First-principles data

At the revTPSS level, trigonal Ag2TcF6 (space group P-3m1) (remark: doubtful: the average over energy may be far from the value at the Fermi level itself, and can even change the other way) shows a density of states within about 0.2 eV of the Fermi level of 1.617 states/eV per atom. According to optPBE-vdW, hexagonal HgTe (space group P6_3/mmc) (pressure: 0.5 GPa) has a density of states within about 0.2 eV of the Fermi level of 0.639 states/eV per atom.